First-principles data

| Formula | Symmetry | System | Functional | Remark | Formation energy E_f [eV] |
|---|---|---|---|---|---|
| Ge5SiN8 | Pm | neutral Ge vacancy (site 5 of 5), 28-atom cell, from the pure elements | PET-OMat-S (machine-learned potential) | - | 8.85 |
| rutile-type zirconia | - | neutral vacancy on the zirconium sublattice, Zr-rich environment, 24 atoms per supercell | DFT (LDA) | doubtful: it includes the strain energy of another functional's geometry | 17.58 |
| Co2Ni3Si10 | C2/m, no. 12 | neutral vacancy on the cobalt sublattice, vs. pure elements, 45 atoms/cell | DFT-PBE | - | 2.85 |
| Zn2NCl | P3m1, no. 156 | neutral vacancy on the zinc sublattice (3-fold site), +2% biaxial strain in the (0001) plane of the ordered structure, 36-atom supercell, referenced to the pure elements | PBE+D3(BJ) | - | 3.49 |
| WB (tungsten monoboride) | C2/c, no. 15 | neutral vacancy on the tungsten sublattice, B-rich environment, 32 atoms per supercell | DFT (LDA) | - | 0.87 |
| TaWSi4 | C2/m, no. 12 | neutral vacancy on the silicon sublattice (next to 5 Si, 3 Ta and 2 W), vs. pure elements, 36 atoms/cell | DFT-r2SCAN | - | 2.89 |
| rock-salt titanium carbide | Fm-3m, no. 225 | neutral vacancy on the carbon sublattice, Ti-rich environment, 32 atoms per supercell | RPBE | doubtful: it includes the strain energy of another functional's geometry | -1.03 |
| Mg2SSe | C2/m, no. 12 | neutral vacancy on the sulfur sublattice, biaxial ε_∥ = -2.4% in (11-20) ({110} in cubic indices), 72 atoms/cell, μ_i from the pure elements | DFT-r2SCAN | doubtful: it includes the strain energy of another functional's geometry | 4.68 |
| InAlPAs | Pmm2, no. 25 | neutral arsenic antisite on the phosphorus site, vs. pure elements, 32 atoms/cell | DFT-PBE | - | 0.12 |
| Zr3Se4Te2 | P3m1, no. 156 | neutral vacancy on the tellurium sublattice (site 1 of 2), vs. pure elements, 36 atoms/cell | DFT-r2SCAN | doubtful: it includes the strain energy of another functional's geometry | 3.04 |
| wurtzite aluminum arsenide | P63mc, no. 186 | neutral arsenic interstitial, As-rich environment, 48 atoms per supercell | DFT-PBE | - | 2.77 |
| CsAg2I3 | Cmcm, no. 63 | neutral iodine antisite on the silver site, vs. pure elements, 24 atoms/cell | MACE-MPA-0 (machine-learned potential) | - | 0.30 |
| TaPtS2Se2 | P-3m1 | neutral S vacancy, 24-atom cell, from the pure elements | DFT-PBE | doubtful: it includes the strain energy of another functional's geometry | 1.78 |
| MoW2N3 | R32 | neutral Mo vacancy, 24-atom cell, from the pure elements | DFT-PBE | doubtful: it includes the strain energy of another functional's geometry | -1.91 |
| fluorite-type cobalt disilicide | - | neutral cobalt interstitial, Si-rich environment, 24 atoms per supercell | PET-OMAD-S (machine-learned potential) | - | 0.90 |
| Ti3Ta3C4Si2 | P3m1 | neutral C vacancy (site 3 of 4), 48-atom cell, from the pure elements | MACE-MPA-0 (machine-learned potential) | - | 2.22 |
| ZrTa4C5 | C2/m, no. 12 | neutral vacancy on the tantalum sublattice (site 1 of 2), vs. pure elements, 30 atoms/cell | MACE-MPA-0 (machine-learned potential) | - | 4.22 |
| Ti2RuNiSi2 | R-3m, no. 166 | neutral nickel interstitial, vs. pure elements, 24 atoms/cell | MACE-MPA-0 (machine-learned potential) | - | -0.65 |
| orthorhombic ruthenium diboride | - | neutral vacancy on the boron sublattice, Ru-rich environment, 24 atoms per supercell | PET-MAD-S 1.6 (machine-learned potential) | - | 1.08 |
| TaNbO5 | Pm, no. 6 | neutral vacancy on the niobium sublattice, vs. pure elements, 28 atoms/cell | optB88-vdW | doubtful: it includes the strain energy of another functional's geometry | 15.13 |
| Ti2WMoAl12 | I4/mmm, no. 139 | neutral tungsten antisite on the aluminum site (next to 8 Al, 2 Mo and 2 W), vs. pure elements, 32 atoms/cell | DFT-PBEsol | - | 1.38 |
| TiP-type zirconium monoarsenide | - | neutral hydrogen interstitial, Zr-rich environment, 32 atoms per supercell | DFT-r2SCAN | doubtful: it includes the strain energy of another functional's geometry | 0.79 |
| Ge3N4 (germanium nitride) | I-43d, no. 220 | neutral vacancy on the nitrogen sublattice, Ge-rich environment, 28 atoms per supercell | rSCAN | doubtful: it includes the strain energy of another functional's geometry | 2.82 |
| rock-salt indium phosphide | Fm-3m, no. 225 | neutral indium antisite on the phosphorus site, In-rich environment, 32 atoms per supercell | PBE+D3(BJ) | doubtful: it includes the strain energy of another functional's geometry | 0.38 |
| Zr3GeO8 | I-42m, no. 121 | neutral vacancy on the zirconium sublattice (4-fold site), vs. pure elements, 24 atoms/cell | DFT (LDA) | doubtful: it includes the strain energy of another functional's geometry | 17.89 |
| WMoS4 | P-6m2, no. 187 | neutral molybdenum interstitial, vs. pure elements, 24 atoms/cell | MACE-MPA-0+D3(BJ) (machine-learned potential) | - | 0.82 |
| HfTiW4 | F-43m, no. 216 | neutral hafnium antisite on the tungsten site, vs. pure elements, 24 atoms/cell | AM05 | doubtful: it includes the strain energy of another functional's geometry | 0.55 |
| TiCrC2 | R-3m | neutral Cr vacancy, 28-atom cell, from the pure elements | DFT-r2SCAN | doubtful: it includes the strain energy of another functional's geometry | 4.40 |
| beta-gallium(II) sulfide | P63/mmc, no. 194 | neutral vacancy on the gallium sublattice, Ga-rich environment, 32 atoms per supercell | PBE+D3(BJ) | doubtful | 3.54 |
| YGa2 | P6/mmm, no. 191 | neutral gallium interstitial, Y-rich environment, 24 atoms per supercell | DFT-PBEsol | - | 1.95 |
| Janus PtSSe | P3m1 | neutral S interstitial, 27-atom cell, from the pure elements | PET-OMat-S (machine-learned potential) | doubtful: it includes the strain energy of another functional's geometry | 3.40 |
| CoNi4Si10 | Immm, no. 71 | neutral vacancy on the silicon sublattice (next to 4 Ni), vs. pure elements, 30 atoms/cell | SevenNet-l3i5 (machine-learned potential) | - | 0.61 |